| Formula | Symmetry | Case | Method | Remark | Result |
|---|---|---|---|---|---|
| amorphous InGaZnO4 of low density (5.53 g/cm³) | - | Zn atom (with a share of the trapped electrons; neighbours O at 1.93 and 1.97 Å; nearest metal Ga at 2.34 Å; 1.66 Å from the defect) at an O vacancy (charge 0; the missing O was bonded to 2 Ga and 3 Zn; nearest metals Zn at 1.7 Å, Ga at 1.7 Å, Ga at 2.3 Å, Zn at 2.4 Å and Zn at 2.5 Å) | LAK ΔSCF on r2SCAN geometries | not checked against measurements; a learned potential made the glass | zinc 2p core-level binding energy minus its mean value in the film without defects 0.53 eV |
| reaction of HF2⁻(aq) with the low-k SiOCH model cluster Si(CH3)(OH)2-OSiH3 that cleaves the Si–O bond | - | 3 additional explicit water molecules, 1 M etchant, associative mechanism | ωB97M-V/C-PCM//B3LYP-D4 | this method missed its lab check; the change with temperature is unreliable | log10 of the pseudo-first-order Eyring rate constant per bond in s⁻¹ at 80 °C and 1 mol/L etchant 2.4 |
| reaction Mo(N(CH3)2)4(g) + 3 (CH3)3CNH2(g) → Mo(s) + 3 CH3C(CH2)CH3(g) + HN(CH3)2(g) + 6 HCN(g) + 10 H2(g) | - | - | ωB97M(2) with measured sublimation enthalpies | the same calculation in ωB97M-V missed its lab check | enthalpy of reaction at 298 K 10.62 eV |
| diamond cubic Si | Fd-3m | Ir at an interstitial site, ground-state structure at each charge state q | HSE | - | ΔEf (q = 0) at a hydrostatic volume change ΔV/V0 = -1.5% 109 meV; ΔEf (q = 0) at a hydrostatic volume change ΔV/V0 = +1.5% -105 meV; formation energy shift for q = 0 under -2% in-plane biaxial strain on (001), energetically preferred orientation 112 meV; formation energy shift for q = 0 under +2% in-plane biaxial strain on (001), energetically preferred orientation -216 meV; ΔE_form (-1% strain, uniaxial stress ∥ [110], q = 0, most stable orientation) 13 meV; ΔE_form (+1% strain, uniaxial stress ∥ [110], q = 0, most stable orientation) -69 meV |
| fluorite CoSi2(110) with 8.3 O atoms per nm², deposited at random and annealed | - | 2 structures sampled and averaged, surface repeat unit of 120 Å² | r²SCAN | the bare face reconstructs in this cell | d(Co–O), mean over bonds between added atoms and substrate 2.12 Å; d(Si–O), mean over bonds between added atoms and substrate 1.67 Å |
| gaseous MoCl(NH2) | - | name: amidochloromolybdenum | CCSD(T)//ωB97X-D3(BJ) | not checked against measurements | ionization energy without geometry relaxation 8.13 eV; ionization energy (adiabatic) 7.70 eV; electron affinity at the fixed neutral geometry 0.88 eV |
| a-GaZnO (Ga:Zn = 2:1) | - | Ga atom (bonded to 4 O; 3.11 Å from the defect) at an O vacancy holding one H (charge +1; as H on metal; the missing O was bonded to 2 Ga and 1 Zn; nearest metals Ga at 1.8 Å, Zn at 2.2 Å, Ga at 2.8 Å, Ga at 3.1 Å and Ga at 3.3 Å) | r²SCAN | such values missed their lab check; a learned potential made the glass | ⁷¹Ga quadrupolar coupling constant C_Q -7.8 MHz; η (EFG) 0.22 |
| clean m-ZrO2(-111) | - | Si atom (in Cl2HSi; bonded to H and 2 Cl, and to O of the surface) of reacted SiHCl3 (split into Cl2HSi (on O and Zr) and Cl (on Zr)), surface coverage 0.75 nm⁻² | r2SCAN ΔSCF on r2SCAN+rVV10 geometries | not checked against measurements; other products may be lower | Si 2p3/2 XPS chemical shift with respect to Si bound to H and 3 Cl in gas-phase SiHCl3 -1.36 eV; initial-state part of the Si 2p3/2 shift (relative to Si bonded to H and 3 Cl in gaseous SiHCl3) -0.19 eV; final-state (screening) part of the Si 2p3/2 shift (relative to Si bonded to H and 3 Cl in gaseous SiHCl3) -1.17 eV |
| CH3CHCH* → CH2CHCH* + H* on Al/Co-terminated CoAl(110) | - | - | rev-vdW-DF2 | not checked against measurements | reaction energy relative to isolated adsorbed species, without coadsorbate interactions -0.10 eV |
| bare W(110) facet | - | reaction WF6 → WF5* + F* (dissociative adsorption), 1.13 nm² slab cell | rev-vdW-DF2//r2SCAN+rVV10 | not checked against measurements | ΔE_ads before reaction (negative if bound) -1.66 eV; ΔE_rxn from the separated reactants to the product -3.03 eV; energy of reaction from isolated reactants to product, at the best site identified -3.10 eV |
| aqueous oxidation of the Si-Si bond of SiH-Si across the dimer of a nine-atom cage cut from Si(100) and capped with H (a cluster model of silicon) by HO2⁻ | - | 3 more waters included explicitly, 1 mol dm⁻³ etchant, oxidation proceeds stepwise | LC-ωPBE-D3(BJ)/SMD//B3LYP-D4 | this method missed its lab check | activation free energy at 25 °C (largest rise from the reactants or any earlier minimum) 69.0 kJ mol⁻¹; log10 of the pseudo-first-order Eyring rate constant per bond in s⁻¹ at 25 °C and 1 mol/L etchant 0.7 |
| 1,3-dimethylimidazol-2-ylidene adsorbed on amorphous SiO2 with 4.1 Si-CH3 per nm² | - | coverage 0.69 per nm², intact | rev-vdW-DF2//r2SCAN+rVV10 | not checked against measurements; one small patch, and a learned potential made the glass | adsorption energy (negative if bound) -0.86 eV |
| SiBr3CH3 adsorbed on Si-terminated Mo3Si(110) | - | - | rev-vdW-DF2 | this method missed its lab check; an adsorbed state has a lower form, perhaps behind a barrier | adsorption energy E_ads (negative = bound) -0.65 eV; formation energy relative to CH4(g), SiH4(g), HBr(g) and H2(g) -2.90 eV |
| 4H-SiC | - | vacant C site neighboring a vacant C site, 4H polytype, charge -1, spin 1/2, on the quasi-cubic site of C and the quasi-cubic site of C, about C1 symmetry, nucleus: Si with 3 C at 1.88 to 1.89 Å, with the most spin | PBEsol on HSE06 geometries | the isotropic part lacks core polarization | isotropic ²⁹Si hyperfine parameter A_iso -332 MHz; axial component b of the ²⁹Si hyperfine tensor (A∥ = a + 2b) -37.3 MHz |
| a-Al2O3 with F coverage of 7.2 nm⁻² | - | Cl atom (bonded to Al, and to Al of the surface) of intact adsorbed AlCl3, surface coverage 0.90 nm⁻² | HSE06 ΔSCF on r2SCAN+rVV10 geometries | its lab check passed, but had no case like this; one small patch, and a learned potential made the glass; the surface is metastable, as it has a lower form; a bond of the surface opens | Cl 2p3/2 binding energy (referenced to the vacuum level of the adsorbate-free surface, calibrated to one measured line) 206.16 eV |
| D022 Al3Ta | I4/mmm | D022 structure | PBEsol + Boltzmann transport | the same calculation in r2SCAN missed its lab check | a-axis phonon-limited resistivity at 673 K 52.2 uOhm cm; c-axis phonon-limited resistivity at 673 K 42.9 uOhm cm; orientationally averaged phonon-limited resistivity at 673 K 48.7 uOhm cm |
| [Ba(C6H5O7)(H2O)5]⁻ in aqueous solution | - | distorted dodecahedral, singlet, ligand bound by 1 alcohol OH and 2 carboxyl O, protonated at coordinated alcohol O; ligand, in any protonation state: citrate | B3LYP-D4/C-PCM with no outer waters | - | bond distance from barium to the nearest carboxyl oxygen of the ligand 2.707 Å; longest Ba–O(carboxyl) bond length 2.830 Å; bond length from Ba to the ligand's alcohol OH 2.793 Å; minimum Ba–O(H2O) bond distance 2.803 Å; length of the longest barium–water bond 2.897 Å |
| ZnEt2 adsorbed on bare rutile SnO2(110) | - | coverage 0.78 per nm², reacted: split into ZnC2H5 (on O) and C2H5 (on O), 1 Zn-C bond opened | r2SCAN+rVV10 | not checked against measurements; electrons probably enter the slab's conduction band, so it's sensitive to the cell and method; depends on the slab's thickness; other products may be lower | E_ads for reactive adsorption from the gas phase (negative if exothermic) -2.99 eV |
| gas-phase reaction CH3C(O)OH + cyclo[OSiH2OSiH2OSiH2] → CH3C(O)OSiH2OSiH2OSiH2OH | - | second reactant: a molecular model of a siloxane ring of three Si; surface modeled: silica | ωB97M-V//ωB97X-D3(BJ) | - | ratio of the Eckart tunneling-corrected to the uncorrected rate constant for the highest TS at 100 °C 1; ratio of the Eckart tunneling-corrected to the uncorrected rate constant for the highest TS at 200 °C 1; ratio of the Eckart tunneling-corrected to the uncorrected rate constant for the highest TS at 300 °C 1; ratio of the Eckart tunneling-corrected to the uncorrected rate constant for the highest TS at 400 °C 1 |
| gas-phase reaction W(NEt2)6 → W(NEt2)5 + NEt2 | - | - | a collision-limit estimate on r2SCAN-D4//PBE0-D3(BJ) | not checked against measurements | upper limit of log10 k∞ (k∞ in s⁻¹) at 200 °C 3.2; upper limit of log10 k∞ (k∞ in s⁻¹) at 300 °C 6.6; upper limit of log10 k∞ (k∞ in s⁻¹) at 400 °C 8.9 |
| conversion of surface-bound cyclo[CH(O)CHCHCHCHCH] to cyclo[CCHCH(O)CHCHCH] by O adatoms, with OH* as co-product, on Ir(111) | - | - | RPBE//rev-vdW-DF2 | - | activation energy relative to the separately adsorbed reactants 1.79 eV |
| otherwise clean AlAs(110) | - | reaction AsH3(g) + CH3* → AsH2* + CH4(g) (exchange with a surface group; the molecule's H atom bonds to the surface group's C atom, and the rest of the molecule stays on the surface) at a surface Al atom, a neighbouring As bears H, 1.36 nm² cell | r2SCAN+rVV10 | - | zero-point energy correction to the activation energy from the adsorbed state -0.07 eV; difference in zero-point energy between the transition state and the separated reactants 0.00 eV; zero-point correction to E_ads before reaction 0.06 eV; change in zero-point energy from the separated reactants to the separated products 0.08 eV |
| Mo2N | I41/amd | free-standing [100] nanowire (d = 0.57 nm), 9 atoms/cell, cell formula Mo6N3, 300 K, I ∥ wire axis | RPBE on rescaled r2SCAN geometries | not checked against measurements; partly reconstructed from the ideal cut; gapped, so only thermal carriers conduct and the value is very unsure | ballistic conductance 0.0697 G₀; ballistic conductance per unit area 0.0210 ×10¹⁵ S/m²; ballistic conductance per unit area normalised by its bulk value 0.0228; σ/σ_bulk (same constant τ) 0.0068 |
| the gas-phase dissociative ionization e⁻ + SiHClBrI → SiHClI⁺ + Br + 2 e⁻ | - | - | PBE0-D3(BJ)//ωB97X-D3(BJ) | not checked against measurements | thermochemical threshold Eth(0 K) 11.44 eV |